## a-InGaZnO4 (cooling rate 270 K/ps), O atom (neighbours Ga at 1.89 Å (which has 4 O), Zn at 2.06 Å (4 O), In at 2.27 Å (4 O), In at 2.45 Å (5 O); 2.45 Å from the defect) at an O vacancy (charge +1; the missing O was bonded to 3 In and 1 Ga; nearest metals In at 1.5 Å, In at 2.1 Å, In at 2.4 Å, Ga at 2.8 Å and In at 3.6 Å)
LAK on r2SCAN geometries results
remark: not checked against measurements; a learned potential made the glass; this form is never the stable one in HSE06
isotropic ¹⁷O hyperfine constant a_iso: -56.2 MHz
principal ¹⁷O HFCC (smallest in magnitude): -49.7 MHz
intermediate-magnitude ¹⁷O A-tensor principal component: -49.9 MHz
largest-magnitude principal component of the oxygen-17 hyperfine interaction: -69.1 MHz